gaseous FeOBr2, name: dibromooxoiron
functional: PBE0-D3(BJ)//ωB97X-D3(BJ)
remark: not checked against measurements
vertical ionisation energy (VIE): 10.25 eV
adiabatic ionization energy (rearranged cation): 9.45 eV
EA_v: 3.47 eV
adiabatic electron affinity: 4.05 eV
vertical photodetachment energy of the anion: 4.38 eV

amorphous InGaZnO4 of low density (4.75 g/cm³), O atom (neighbours Ga at 1.82 Å (which has 4 O), Zn at 1.92 Å (4 O), In at 2.14 Å (6 O); 3.97 Å from the defect) at interstitial H (charge -1; as H on metal; nearest metals Zn at 1.7 Å, In at 1.8 Å, Zn at 2.9 Å, In at 3.2 Å and Ga at 3.3 Å)
functional: LAK ΔSCF on r²SCAN geometries
remark: not checked against measurements; a learned potential made the glass; usually not the lowest form at this charge; without the cell's charged background, about 0.2 eV higher per unit of positive charge
E_B(O 1s) − ⟨E_B(O 1s, defect-free film)⟩: -0.61 eV

InGaZnO4 (R3m) with Nb on 11.1% of the Zn sites (1.4×10²¹ cm⁻³), crystal with Ga and Zn in separate layers, periodic array of neutral dopants, at the undoped r2SCAN lattice, no spin-orbit coupling
functional: DFT (r2SCAN)
remark: the same calculation in HSE06 missed its lab check
shift of the absorption onset to higher energy on filling the rigid bands of the undoped host with as many electrons: 1.350 eV
optical effective mass m*_opt from rigidly filling the undoped host's conduction band with as many electrons: 0.467 m_e
bare plasma energy for the same number of electrons in the rigid bands of the undoped host: 2.01 eV

amorphous In-Zn-O with In:Zn = 2:1, O atom (bonded to 4 In at 2.10 to 2.20 Å), sample 1, generated by quenching, no defect introduced
functional: r²SCAN with semicore states
remark: such values missed their lab check; a learned potential made the glass
C_Q(¹⁷O): -2.29 MHz

T-phase (P42/nmc) HfO2 (001) film with 6 layers of metal ions and vacuum on both sides, Miller indices referred to a 3.6 × 3.6 × 5.2 Å cell, 3 H2O adsorbed per 25 Å² surface cell on each side
functional: PBEsol on r²SCAN+rVV10 geometries
remark: not checked against measurements; the film left that phase as it relaxed, and what it became depends on the search; some molecules are loosely bound and turn easily; sensitive to the arrangement of H
absolute difference in E_vac between the top and bottom surfaces: 0.04 eV

Rh(CH2CHCH2)(CO)(a) → Rh(CO)(a) + CH2CHCH2(a) on the rhodium (111) surface
functional: optB88-vdW//rev-vdW-DF2
remark: this method puts whole depositions too far uphill
reaction energy with each species adsorbed separately: 0.12 eV

diamond cubic Si [Fd-3m], interstitial Re (Re_i), charge 0, spin 1/2, about D2 symmetry, nucleus: Re with 10 Si at 2.45 to 2.73 Å, part of the defect and with the most spin
functional: PBEsol on HSE06 geometries
remark: not a gapped ground state in this method; sensitive to the k-mesh
integrated spin magnetization in the atom's Voronoi volume: 0.165 electrons

EtNH2 adsorbed on α-cristobalite SiO2(101) with 4.9 single silanols per nm², coverage 0.61 × 10¹⁴ cm⁻², molecular state
functional: r²SCAN+rVV10
shortest O-H···N hydrogen bond length, from surface H to acceptor N: 1.53 angstrom
largest C-N bond length change, adsorbed minus free molecule: 0.014 angstrom